Computed values

| Compound | Space group | System | Theory | Remark | Result |
|---|---|---|---|---|---|
| monoclinic Sc5SiS5(100) surface | #12 | slab thickness = 5.5 Å | BEEF-vdW | - | D(E) averaged from about 0.2 eV below to about 0.2 eV above E_F 0.295 states/eV per atom |
| cubic PtSbTe(001) surface | #198 | slab thickness = 13.1 Å | r2SCAN | - | D(E) averaged from about 0.2 eV below to about 0.2 eV above E_F 0.310 states/eV per atom |
| orthorhombic Sc-Cu compound Sc3Cu(010) surface | #71 | slab thickness = 9.5 Å | PBEsol | - | D(E) averaged from about 0.2 eV below to about 0.2 eV above E_F 1.718 states/eV per atom |
| CaAg2In | P63/mmc | (10-10) surface, 8.2 Å film | HSE06 | - | D(E) averaged from about 0.2 eV below to about 0.2 eV above E_F 0.490 states/eV per atom |
| W2Mo5 | I4/mmm | (101) surface, 9.3 Å film | PBEsol | doubtful | D(E) averaged from about 0.2 eV below to about 0.2 eV above E_F 0.818 states/eV per atom |
| Ni3P (nickel phosphide) | - | (001)-oriented slab, roughly 10 angstroms thick | r2SCAN | - | D(E) averaged from about 0.2 eV below to about 0.2 eV above E_F 0.575 states/eV per atom |
| cubic Mg-Hf-Ni-Cu compound MgHfNiCu | #216 | - | LDA | - | D(E) averaged from about 0.2 eV below to about 0.2 eV above E_F 0.723 states/eV per atom; avg. Fermi velocity v_F 4.299 10⁵ m/s |
| tetragonal Sc4SiPS2(100) surface | #119 | slab thickness = 13.1 Å | r2SCAN+rVV10 | - | D(E) averaged from about 0.2 eV below to about 0.2 eV above E_F 0.228 states/eV per atom |
| tetragonal Ba-Pt-Al compound BaPt4Al4(101) surface | #87 | slab thickness = 8.2 Å | r2SCAN+SOC | doubtful | D(E) averaged from about 0.2 eV below to about 0.2 eV above E_F 0.417 states/eV per atom |
| tetragonal HfNi2B2 (hafnium nickel boride) | #139 | (100) facet, slab thickness = 8.5 Å | HSE06 | - | D(E) averaged from about 0.2 eV below to about 0.2 eV above E_F 0.497 states/eV per atom |
| monoclinic Ni4Au2Si7 (nickel gold silicide) | #12 | (001) facet, slab thickness = 7.5 Å | r2SCAN+SOC | - | D(E) averaged from about 0.2 eV below to about 0.2 eV above E_F 0.457 states/eV per atom |
| Nb-Pd-Zn compound NbPdZn2 | - | (110)-oriented slab, film thickness ~8 Å, plane indexed on the ordered lattice, W replacing the outermost Nb atoms | PBEsol | - | D(E) averaged from about 0.2 eV below to about 0.2 eV above E_F 0.532 states/eV per atom |
| tetragonal Co-Pd compound CoPd3(110) surface | #123 | slab thickness = 5.7 Å | PBEsol | - | D(E) averaged from about 0.2 eV below to about 0.2 eV above E_F 1.542 states/eV per atom; spin polarization around the Fermi energy -50.84 %; maximum local spin moment 2.147 μB |
| orthorhombic Ba-Rh-In compound BaRh2In5(010) surface | #71 | slab thickness = 15.6 Å | HSE06 | - | D(E) averaged from about 0.2 eV below to about 0.2 eV above E_F 0.434 states/eV per atom |
| BaSrMgPd | R3m | (11-20) surface, 11.4 Å film | HSE06 | - | D(E) averaged from about 0.2 eV below to about 0.2 eV above E_F 0.556 states/eV per atom |
| trigonal Sc-Pd-Al compound Sc2Pd3Al(10-10) surface | #164 | slab thickness = 11.7 Å | r2SCAN+D3(BJ) | - | D(E) averaged from about 0.2 eV below to about 0.2 eV above E_F 0.602 states/eV per atom |
| tetragonal Rh-Ga compound RhGa4(001) surface | #114 | slab thickness = 6.5 Å | r2SCAN | - | D(E) averaged from about 0.2 eV below to about 0.2 eV above E_F 0.475 states/eV per atom |
| hexagonal Mo2CSi(11-20) surface | #187 | slab thickness = 8.9 Å | HISS | - | D(E) averaged from about 0.2 eV below to about 0.2 eV above E_F 0.325 states/eV per atom |
| cubic Sc-Ni-Sn compound ScNiSn(110) surface | #216 | slab thickness = 10.8 Å | LDA | - | D(E) averaged from about 0.2 eV below to about 0.2 eV above E_F 0.731 states/eV per atom |
| trigonal Y-Zr-Rh compound Y2ZrRh3 | #164 | - | r2SCAN | - | D(E) averaged from about 0.2 eV below to about 0.2 eV above E_F 0.604 states/eV per atom |
| Pd5CuGa6 | Cmmm | (010) surface, 19.5 Å film | r2SCAN | - | D(E) averaged from about 0.2 eV below to about 0.2 eV above E_F 0.309 states/eV per atom |
| triclinic CuWO4 | P-1 | (110) surface, 6.9 Å film | PBEsol | not the ground state | D(E) averaged from about 0.2 eV below to about 0.2 eV above E_F 0.248 states/eV per atom; spin polarization around the Fermi energy -83.99 %; maximum local spin moment 0.658 μB |
| L21 TiMn2Al | - | - | PBEsol | - | D(E) averaged from about 0.2 eV below to about 0.2 eV above E_F 0.575 states/eV per atom; avg. Fermi velocity v_F 1.836 10⁵ m/s; spin polarization around the Fermi energy -86.92 %; maximum local spin moment 1.762 μB |
| rhombohedral ScCl (scandium chloride) | #166 | two-dimensional (2D) nanosheet, 1-layer-thick film | HSE06+D3(BJ) | - | D(E) averaged from about 0.2 eV below to about 0.2 eV above E_F 1.066 states/eV per atom |
| monoclinic Pd-Au-Ag compound PdAuAg4(010) surface | #12 | slab thickness = 4.1 Å | HSE06 | doubtful | D(E) averaged from about 0.2 eV below to about 0.2 eV above E_F 0.245 states/eV per atom |
| cubic Fe-Ni-Ga compound Fe2NiGa(110) surface | #216 | slab thickness = 4.0 Å | PBEsol | doubtful | D(E) averaged from about 0.2 eV below to about 0.2 eV above E_F 1.048 states/eV per atom; spin polarization around the Fermi energy -45.77 % |
| tetragonal EuNiGe3 (europium nickel germanide) | #107 | - | HSE06 | - | D(E) averaged from about 0.2 eV below to about 0.2 eV above E_F 0.264 states/eV per atom; spin polarization around the Fermi energy 3.58 %; maximum local spin moment 6.912 μB |
| orthorhombic Hf-Zr compound HfZr2 | #63 | - | r2SCAN | - | D(E) averaged from about 0.2 eV below to about 0.2 eV above E_F 0.801 states/eV per atom |
| hexagonal Pd6Sn2Si (palladium tin silicide) | #189 | (10-10) facet, slab thickness = 6.0 Å | PBEsol | - | D(E) averaged from about 0.2 eV below to about 0.2 eV above E_F 0.331 states/eV per atom |
| monoclinic In3AsSb2(100) surface | #12 | slab thickness = 9.1 Å | r2SCAN | - | D(E) averaged from about 0.2 eV below to about 0.2 eV above E_F 0.386 states/eV per atom |
| Rh-In-Sn compound Rh2In2Sn | - | (10-10)-oriented slab, film thickness ~8 Å, plane indexed on the ordered lattice, Al replacing the outermost In atoms | optB88-vdW | doubtful | D(E) averaged from about 0.2 eV below to about 0.2 eV above E_F 0.523 states/eV per atom |
| orthorhombic Mg-La-Pt-Ag compound Mg4La2PtAg(110) surface | #38 | slab thickness = 7.8 Å | vdW-DF2 | - | D(E) averaged from about 0.2 eV below to about 0.2 eV above E_F 0.811 states/eV per atom |